Task: estimate the r2SCAN result for the (10-14) facet of Ba3IrO9Ru2 in R-3m, No. 166.
Answer: work function 4.26 eV

Task: estimate the r2SCAN+rVV10 result for the (110) surface of La5AuTe4 in I4/m.
Answer: work function 3.03 eV

Q: What does r2SCAN give for the (112) facet of CePd2Si2 in I4/mmm, No. 139?
A: The work function is 3.95 eV.

Task: estimate the r2SCAN result for the (101) facet of Cu2OSc6 in P21/c, No. 14.
Answer: work function 3.61 eV

Task: estimate the r2SCAN result for the (10-11) facet of BPt2 in P63/mmc, No. 194.
Answer: work function 5.28 eV

Q: What does r2SCAN+rVV10 give for the (11-1) facet of HfMoO4 in P21/c, No. 14?
A: The work function is 4.34 eV.

Task: estimate the r2SCAN result for the (101) facet of Ga4Mn3 in C2/m, No. 12.
Answer: work function 4.39 eV

Task: estimate the r2SCAN result for the (221) facet of CsCl-type FeV.
Answer: work function 3.97 eV

Q: What does r2SCAN give for the (061) facet of AlZn2Zr2 in Cmmm, No. 65?
A: The work function is 4.01 eV.

Task: estimate the r2SCAN result for the (0001) facet of SnTi2 in P63/mmc, No. 194.
Answer: work function 3.51 eV

Q: What does r2SCAN+rVV10 give for the (112) facet of AsMnZr in Pnma, No. 62?
A: The work function is 3.98 eV.

Task: estimate the r2SCAN+rVV10 result for the (211) facet of GePt2Y in Pnma, No. 62.
Answer: work function 4.26 eV

Q: What does r2SCAN give for the (31-1) facet of Hf2N3Y2 in C2/m, No. 12?
A: The work function is 3.03 eV.

Q: What does r2SCAN give for the (10-16) facet of MgNi2Sb in P63/mmc, No. 194 (spin polarisation off)?
A: The work function is 4.00 eV.

Task: estimate the r2SCAN result for the (21-31) facet of Fe3MnZr2 in R-3m, No. 166.
Answer: work function 3.56 eV

Q: What does r2SCAN give for the (10-1) facet of CuHf2Si2 in C2/m, No. 12?
A: The work function is 3.99 eV.

Q: What does PBEsol give for the (100) facet of Ge4Sc2Zr3 in P21/c, No. 14?
A: The work function is 4.78 eV.

Task: estimate the r2SCAN result for the (01-11) surface of RuIr2 in P-3m1.
Answer: work function 5.36 eV

Task: estimate the r2SCAN result for the (221) facet of Heusler CuRh2Sn in Fm-3m, No. 225.
Answer: work function 4.59 eV

Task: estimate the r2SCAN result for the (015) facet of Ge4Ni4Zr3 in Immm, No. 71 (spin polarisation off).
Answer: work function 4.14 eV

Q: What does r2SCAN give for the (001) facet of BN2Zr4 in Cmcm, No. 63?
A: The work function is 3.52 eV.

Q: What does r2SCAN give for the (11-20) facet of AsCePd5 in R-3, No. 148?
A: The work function is 4.19 eV.

Q: What does r2SCAN give for the (10-12) facet of N3Ti4Zn in P63/mmc, No. 194?
A: The work function is 3.29 eV.

Task: estimate the PBEsol result for the (131) facet of AgLaSi2 in Cmcm, No. 63.
Answer: work function 4.10 eV

Q: What does r2SCAN give for the (105) facet of Nb2Sn in I4/mmm, No. 139?
A: The work function is 4.07 eV.

Q: What does r2SCAN give for the (100) facet of AlNi5Sc12 in Immm, No. 71 (spin polarisation off)?
A: The work function is 2.94 eV.

Task: estimate the r2SCAN result for the (21-31) facet of Ga3Hf5 in P63/mcm, No. 193.
Answer: work function 4.05 eV

Task: estimate the r2SCAN result for the (111) facet of Cu2Sb-type AlGeMn in P4/nmm, No. 129.
Answer: work function 4.45 eV

Q: What does r2SCAN give for the (221) facet of L12 AgAu3?
A: The work function is 4.83 eV.

Q: What does r2SCAN give for the (110) facet of AlLiPd2 in Fm-3m, No. 225?
A: The work function is 4.17 eV.

Q: What does r2SCAN give for the (112) facet of Ag7Li in P4/mmm, No. 123?
A: The work function is 4.22 eV.

Q: What does r2SCAN give for the (131) facet of HfIn3Mg2 in Cmmm, No. 65?
A: The work function is 4.07 eV.